Calculated properties

rVV10 run on HfSe10Zr4 (space group C2/m, #12), 2D sheet, 1 layer finished: E_vac − E_CBM = 5.20 eV
r2SCAN+rVV10 run on Cl2Mn2S (space group C2/m, #12), v_Cl^{0} defect, 30-atom cell finished: average outward displacement of the defect's nearest neighbors = 0.239 Å, maximum host-atom displacement Δr_max = 0.247 Å
r2SCAN run on CuAu-ordered Ga2AsSb (space group P-4m2) finished: computed band-gap energy = 0.23 eV [experimental value: GaAs0.5Sb0.5 (alloy, F-43m): band gap 0.81 eV]
PET-OMAD-S (machine-learned potential) run on AgCu4Sn (space group F-43m, #216), Cd_Sn defect, 1 in 4 finished: substitution energy E_sub = 0.08 eV
optB86b-vdW run on InTeS2 (space group R-3m), (10-10) surface, 6.5 Å film (remark: doubtful) finished: density of states within about 0.2 eV of the Fermi energy = 0.286 states/eV per atom
PBEsol run on CuGe2Zr (space group P4/nmm, #129), Pd_Cu defect, 1 in 8 finished: density of states within about 0.4 eV of the Fermi energy = 0.415 states/eV per atom
HSE06 run on Fe4Hf5Nb(101) slab (space group P4/mmm, #123), 9.2 Å film finished: computed band-gap energy = 0.00 eV
r2SCAN+SOC run on CaHfIr (space group P4/nmm, #129), Nb_Hf defect, 1 in 8 finished: substitution energy E_sub = 0.72 eV
r2SCAN run on awaruite (FeNi3), Nb_Fe defect, 1 in 8 finished: a = 3.533 Å, average nearest-neighbor distance at the 12-coordinate dopant site = 2.540 Å, ΔV/V (per-atom volumes) = 1.693 %
HISS run on BaNOY(100) slab (space group Pca21, #29), 7.1 Å film finished: valence band maximum below the vacuum level = 3.28 eV
PBEsol run on AgCuHgSiS4 (space group I-4) finished: computed E_g (direct) = 0.390 eV
HSE06 run on As2In7Sb5 (space group P1, #1), Sb_i^{0} defect, 42-atom cell (remark: doubtful) finished: cell spin magnetic moment = 1 μ_B
TASK run on BrO2SrTl(010) slab (space group P21/m, #11), 8.7 Å film finished: E_vac − E_CBM = 2.44 eV
optB88-vdW run on F6SrTi(001) slab (space group Fm-3m, #225), 12.8 Å film (remark: doubtful: it includes the strain energy of another functional's geometry) finished: E_surf = 0.34 J/m2
r2SCAN run on TiNbAl6 (space group C2/m), neutral Al vacancy (next to 8 Al, 2 Nb and 2 Ti), 24-atom cell finished: average outward displacement of the defect's nearest neighbors = -0.012 Å, maximum host-atom displacement Δr_max = 0.066 Å
r2SCAN run on IrLa2O2P2Rh (space group P-4m2, #115), v_O^{0} defect (site 1 of 2), 32-atom cell, from the pure elements finished: ΔE_f = 5.75 eV